Computed values

According to transition-state theory on r²SCAN+rVV10, the reaction Si2H6 → SiH2(SiH3)* + H* (opening one of the surface's Si-Ge bonds) on Cl-terminated Si0.5Ge0.5(100)-(2×1) (one Cl per dimer atom) (1.22 nm² supercell, gas pressure 10 Pa) (remark: this method missed its lab check on sticking probabilities; a lower path may exist; a lower, reacted state exists; one random arrangement of the alloy; with estimated vibrations) has a log10 of the prefactor of the reaction from the adsorbed state in s⁻¹ (250 °C) of 11.1 and a log10 of the rate constant of the reaction from the adsorbed state in s⁻¹ (250 °C) of -7.1. At the optB88-vdW//rev-vdW-DF2 level, the surface reaction CH2CNHC_ads → CH2CNC_ads + H_ads on CoSi(100), Co/Si termination (remark: not checked against measurements) shows a reaction energy (each species adsorbed separately) of -0.30 eV. According to optB88-vdW//r²SCAN+rVV10, the reaction Ru(dmbd)(CO)3 → Ru(dmbd)(CO)2* + CO* (Ru(dmbd)(CO)3 = tricarbonyl(2,3-dimethylbutadiene)ruthenium) at a full inhibitor layer of butanal (bound by butanal → C4H7O* + ½ H2; 5.6 per nm²) on clean TiN(100) (1.78 nm² periodic slab model) (remark: not checked against measurements; a higher saddle may lie on the way; from a constrained structure, not a true saddle; the inhibitors move aside, over an unknown barrier; the true top may be higher) has a transition-state energy (relative to the separated reactants) of 2.26 eV, an activation barrier (from the adsorbed state) of 3.13 eV and a shift of the transition-state energy by the inhibitor (inhibited less uninhibited surface, each at its best site) of 3.10 eV. According to r²SCAN+rVV10, the etch step (*O)3Si(CH3) + HCl(g) → (*O)3SiCl + CH4(g) (HCl replacing CH3) on SiO2(101) surface in the α-cristobalite phase with a silanol number of 4.9 OH/nm² (single silanols) (lateral cell size: 1.63 nm²) (remark: charges from the smooth valence density) has a Bader charge of the reacting Si atom at the transition state of 3.16 e, a Bader charge of the reacting C atom at the transition state of -0.38 e, a Bader charge of the reacting Cl atom at the transition state of -0.71 e and a Bader charge of the reacting H atom at the transition state of 0.02 e. According to B3LYP-D4/C-PCM with no outer waters, [IrCl6]3− in water (octahedrally coordinated, singlet spin state) has a zero-point energy of 16.9 kJ/mol, a harmonic wavenumber of the symmetric stretch of the bonds to Ir of 285 cm-1 and a coordination number of Ir of 6. At the DFT-r2SCAN level, a neutral aluminum monovacancy in cubic NiAl (space group Pm-3m) (reconstructed geometry, one Ni leaves its site to form an antisite Ni_Al, μ_Al = μ(pure Al)) (remark: not checked against measurements) shows a formation energy of 2.31 eV. At the scalar-relativistic LDA level, the Be + Pt system (two neutral atoms in free space) (CM-frame energies, classical scattering off the repulsive wall of the lowest electronic state found) (remark: not checked against measurements) shows a momentum-transfer cross section (at 100 eV) of 2.37 Å², a momentum-transfer cross section (at 300 eV) of 1.36 Å², a momentum-transfer cross section (at 1000 eV) of 0.643 Å² and a momentum-transfer cross section (at 3000 eV) of 0.286 Å². At the DFT-r2SCAN level, wurtzite GaN with Sc on 8.33% of the cation sites (stress-free, one quasi-random Ga44Sc4N48 cell) (remark: not checked against measurements) shows an electromechanical coupling kt² of 2.4 %. According to optB88-vdW//rev-vdW-DF2, the reaction MoOF4* → MoF4* + O* on Mo(111) (remark: the same calculation in rev-vdW-DF2 missed its lab check; it probably has a faster way to split; a reactant or product has no intact minimum; further bonds break past the saddle) has an activation barrier from the adsorbed reactant of 0.78 eV and an energy of the transition state relative to the gas-phase reactant of -3.93 eV. According to DFT-r2SCAN, a Ga atom (bonded to 4 O; 2.91 Å from the defect) at an O vacancy holding one H (charge -1; as H on metal; the missing O was bonded to 2 In and 1 Ga; nearest metals Ga at 2.0 Å, In at 2.6 Å, In at 2.9 Å, Ga at 2.9 Å and Zn at 3.3 Å) in InGaZnO4 (amorphous, low density, 5.53 g/cm³) (remark: not checked against measurements; a learned potential made the glass; metals trap two of the electrons, and in HSE06 such forms are almost never as stable as charge +1; without the cell's charged background, about 0.2 eV higher per unit of positive charge; with the core hole its sign may differ) has an initial-state Ga 1s binding-energy shift (relative to its element's mean in the defect-free film) of 0.05 eV and an initial-state Ga 1s binding-energy shift (relative to the same atom without the defect) of 0.19 eV. At the PBE0-D3(BJ)//ωB97X-D3(BJ) level, gaseous ZnCl2(OMe2) (name: dichloro(dimethyl ether)zinc) (remark: not checked against measurements) shows a vertical ionization energy of 10.31 eV, an adiabatic ionization energy of 9.91 eV, an adiabatic electron affinity (the anion is in loosely held pieces) of 0.71 eV and an anion vertical detachment energy (the anion is in loosely held pieces) of 2.61 eV. At the DFT-HSE06 level, an adatom of K on free-standing monolayer 1T-SnS2 (remark: such sites, shapes and spins missed their lab check) shows a net spin moment (charge +1) of 0.0 μB, a distance from the K atom to its nearest neighbour, S (charge +1) of 3.25 Å, a height of the K atom above the sheet's outer atomic plane (charge +1) of 2.48 Å, a Bader charge of the K atom (charge +1) of 0.92 e, a net spin moment (charge -1) of 0.0 μB and a distance from the K atom to its nearest neighbour, S (charge -1) of 3.09 Å.